Calculated properties

pyrite-type RuS2 (Pa-3), (110) surface, 7.9 Å film by DFT-PBEsol -> CBM depth below vacuum 4.70 eV
Ba3Lu2O6 (I4/mmm), (101) surface, 4.2 Å film by DFT-r2SCAN -> CBM depth below vacuum 1.23 eV
GaN, (110) film, about 8 Å thick, with Sc for the outermost Ga by DFT (LDA) -> CBM depth below vacuum 2.49 eV
CaH4Pt(100) surface (Immm, #71), 9.6 Å thick by DFT (LDA) -> CBM depth below vacuum 4.07 eV